First-principles data

Formula, System, Functional, Remark, Result
"hydroxylated α-cristobalite SiO2(101) (single silanols, 4.9 OH/nm²)", "band of the O-H stretch of hydrogen-bonded OH bonded to Hf (one mode per cell) at the reacting site after the step O-Hf(C5H5)(NMe2)(OH)* + H2O → O-Hf(C5H5)(OH)2* + HNMe2 (earlier: HfCp(NMe2)3 binds at O-H and loses NMe2 as HNMe2, then H2O replaces the grafted group's NMe2 with OH, releasing HNMe2), 1.6 nm² cell", r2SCAN+rVV10, the product may have lower forms, average length of the stretching bonds 0.968 Å; bond-parallel Cartesian force constant k_∥ between the two bonded atoms 46.4 eV/Å²; hydrogen-bonded H···O separation 2.01 Å
hydroxylated m-HfO2(-111) slab with 2.3 singly coordinated and 2.3 bridge-bonded OH groups per nm² of surface, "C atom (in C12H30N4W; bonded to N and 3 C; C-N 1.51 Å, C-C 1.53 to 1.54 Å) of reacted W(NtBu)2(NMe2)2 (turned into C12H31N4OW (with OH from the slab, on Hf and O)), coverage 0.57 per nm²", PBEsol ΔSCF on r2SCAN+rVV10 geometries, not checked against measurements; other products may be lower, core-level C 1s binding-energy shift (relative to C bonded to N and 3 C in gaseous W(NtBu)2(NMe2)2) -0.46 eV
amorphous 1:3:6 indium-gallium-zinc oxide, "O atom (neighbours Ga at 1.81 Å (which has 4 O), Zn at 1.92 Å (4 O), Zn at 1.97 Å (4 O)), defect-free, quenched sample 8, 1 eV broadening, energy scale calibrated to ZnO's measured peak", r2SCAN with half a core hole, not checked against measurements; a learned potential made the glass, "σ_peak (O K-edge absorption, 1st of 3 peaks) 0.78 Mb; X-ray absorption cross-section σ at the 2nd of 3 O K-edge peaks 1.45 Mb; peak absorption cross section σ_peak at the oxygen K edge (3rd peak out of 3) 0.46 Mb"
C2H4 overlayer on Ir(100), 1.19 nm² cell, RPBE//rev-vdW-DF2, -, "mean adsorption energy (per adsorbate, negative for favorable adsorption) at a surface density of 5.9 nm⁻² -0.46 eV; mean adsorption energy (per adsorbate, negative for favorable adsorption) at a surface density of 6.7 nm⁻² -0.33 eV"
baddeleyite (ZrO2), "Ta-on-Zr substitution complexed with a Ga-on-Zr substitution, charge +1, spin 1/2, about C1 symmetry, nucleus: Ta with 7 O at 1.95 to 2.26 Å, part of the defect, 4.1 Å from the atom with the most spin", hybrid DFT (HSE06), "transition-metal guests' couplings missed their lab check; a lower, rearranged state exists; the PAW potential made test molecules' isotropic parts too large; the isotropic part lacks core polarization; in a test radical the isotropic part was over 25% off the all-electron value", Fermi contact term of the ¹⁸¹Ta hyperfine coupling 0.78 MHz